(010)-oriented RuTiO<sub>4</sub> surface (space group Cmmm), film 10.0 angstroms in thickness | PBE | γ<sub>surf</sub>: 0.57 J/m²
(010)-oriented Ga<sub>2</sub>AlAs<sub>3</sub> surface (space group Cmc2<sub>1</sub>), film 3.5 angstroms in thickness | r2SCAN | γ<sub>surf</sub>: 0.54 J/m²
NbC (space group F-43m), (110) surface, 6.8 Å film | rev-vdW-DF2 (remark: doubtful: it includes the strain energy of another functional's geometry) | γ<sub>surf</sub>: 2.18 J/m² [experiment: NbC (Fm-3m): mean surface energy = 2.35 J/m²]
(100)-oriented NbTaP<sub>2</sub> surface (space group Imm2), film 8.3 angstroms in thickness | PET-MAD-S 1.6 (machine-learned potential) | γ<sub>surf</sub>: 2.79 J/m²
(100)-oriented In<sub>3</sub>P<sub>2</sub>Sb surface (space group I-4m2), film 6.6 angstroms in thickness | PET-OMAD-S+D3(BJ) (machine-learned potential) | γ<sub>surf</sub>: 0.83 J/m²
(010)-oriented Al<sub>3</sub>CoRhRu surface (space group Amm2), film 4.1 angstroms in thickness | MACE-MPA-0 (machine-learned potential) | γ<sub>surf</sub>: 2.18 J/m²
(100)-oriented monoclinic CoGe surface (space group C2/m), film 5.7 angstroms in thickness | r2SCAN (remark: doubtful: it includes the strain energy of another functional's geometry) | γ<sub>surf</sub>: 1.87 J/m²
(11-20)-oriented ZnMg<sub>3</sub>S<sub>4</sub> surface (space group P-6m2), film 4.2 angstroms in thickness | MACE-MPA-0 (machine-learned potential) | γ<sub>surf</sub>: 0.47 J/m²